| formula | space group | system | functional | result |
|---|---|---|---|---|
| Y6Bi17TcO36 | P1, triclinic | - | r2SCAN | formation energy -1.86 eV atom⁻¹ |
| transjordanite (Ni2P) | - | (11-21) slab | RPBE | DFT (RPBE) adsorption energy for C* 2.872 eV; CH3 adsorption energy (RPBE) 0.51 eV; RPBE adsorption energy difference ΔE_C − ΔE_CH3 2.37 eV |